## Sc2HfO5 [Cmc21]
DFT (PBEsol) results
volume: 13.2 Å^3/atom

## CoPtNi4Cu2 [P3m1]
CHGNet 0.3.0 (machine-learned potential) results
volume: 11.9 Å^3/atom

## Ir2CoO6 [C2/c]
PBE+U results
volume: 13.6 Å^3/atom

## NbP [I41md]
r2SCAN meta-GGA results
volume: 15.9 Å^3/atom